Simulation summary

rhombohedral CdInAlO4 (R3m, rhombohedral), neutral V_In center, 28-atom cell, from the pure elements
functional: DFT-PBEsol
defect formation energy: 8.49 eV

orthorhombic GeSi3 (Amm2, orthorhombic), neutral Si_i center, under +0.75% of biaxial strain in the (11-20) plane, 32-atom cell, Ge-rich
functional: DFT-PBEsol
remark: doubtful
defect formation energy: 2.47 eV

rhombohedral GaAl3O6 (R3, rhombohedral), neutral Al_Ga center, 40-atom cell, from the pure elements
functional: DFT (LDA)
defect formation energy: -3.08 eV

rhombohedral InAl2GaO6 (R3, rhombohedral), neutral V_Al center (site 2 of 2), 40-atom cell, from the pure elements
functional: PET-OMat-S (machine-learned potential)
defect formation energy: 11.34 eV